Simulation summary

crystal, space group, method, remark, E_f [eV atom⁻¹], experiment
MnHgTe2, R3m, GGA-PBEsol, not the ground state; doubtful: it includes the strain energy of another functional's geometry, 0.01, -
Ni2Co3SrAs3, Cmcm, GGA-PBE, -, -0.44, -
NbSiC2, P63mc, GGA-PBEsol, -, 0.13, -
SnPb5S3Se3, Cm, LDA, -, -0.57, -
Ti2SiGe, Pmmm, PET-MAD-S 1.6 (machine-learned potential), -, -0.51, -
Ag3Pb3AsP2, P-6, WC, doubtful: it includes the strain energy of another functional's geometry, 0.09, -
Na2LiSbI6, P4/m, r²SCAN, doubtful: it includes the strain energy of another functional's geometry, -1.03, -
In5PAs4, I-4m2, TPSS, doubtful: it includes the strain energy of another functional's geometry, -0.20, -
cesium manganese chloride, R3m, SevenNet-0 (machine-learned potential), -, -1.58, "CsMnCl3 (CsMnCl3-I, rhombohedral, R-3m): formation enthalpy = -228.8 kcal/mol (298 K, solution calorimetry)"
RuSnSr2O6, I4/m, r2SCAN+rVV10, doubtful: it includes the strain energy of another functional's geometry, -2.34, -
Mn2OSe, R-3m, GGA-PBEsol, -, -0.62, -
CuZr, Pm-3m, GGA-PBE, -, -0.11, -